beta-Sn [I41/amd], +1.6% biaxial strain in the (100) plane, other dimensions held | LAK | DOS within ~0.2 eV of E_F: 0.496 states/eV per atom | mean Fermi speed: 12.18 10⁵ m/s | energy relative to the unstrained structure: 4.284 meV/atom | average of the two in-plane principal stresses (tension taken as positive): 1.337 GPa
tetragonal SrIrSi [P4/nmm, tetragonal] | TPSS | DOS within ~0.2 eV of E_F: 0.526 states/eV per atom
tetragonal Rh2PtAl [P4/mmm, tetragonal] | DFT-HSE06 | DOS within ~0.2 eV of E_F: 0.474 states/eV per atom | mean Fermi speed: 6.563 10⁵ m/s
hexagonal CuIn [P6_3/mmc, hexagonal] | MS2 | DOS within ~0.2 eV of E_F: 0.448 states/eV per atom | mean Fermi speed: 10.06 10⁵ m/s
cubic Zr6CuIn [Pm-3, cubic] | DFT (LDA) | DOS within ~0.2 eV of E_F: 0.837 states/eV per atom
hexagonal SrLiSi [P6_3/mmc, hexagonal] | DFT-r2SCAN (remark: doubtful) | DOS within ~0.2 eV of E_F: 1.091 states/eV per atom
ZrMoS4 [Pm] | DFT (LDA) | DOS within ~0.2 eV of E_F: 0.641 states/eV per atom
TaWAu8 [Cmmm] | DFT (LDA) | DOS within ~0.2 eV of E_F: 0.448 states/eV per atom
orthorhombic La2ZnSn [Pmm2, orthorhombic] | r2SCAN+rVV10 | DOS within ~0.2 eV of E_F: 0.591 states/eV per atom | mean Fermi speed: 3.090 10⁵ m/s
Mg2Hg3O5 [I4/mmm] | mBEEF | DOS within ~0.2 eV of E_F: 0.262 states/eV per atom
MgY3N [Pm-3m] | DFT-PBEsol | DOS within ~0.2 eV of E_F: 1.059 states/eV per atom | modulus of rigidity (Hill average): 50.86 GPa | Young's modulus (Voigt–Reuss–Hill average): 125.1 GPa | c11: 138.4 GPa | c12: 46.46 GPa | c44: 54.41 GPa
tetragonal NbNi4 [I4/m, tetragonal] | HISS | DOS within ~0.2 eV of E_F: 0.535 states/eV per atom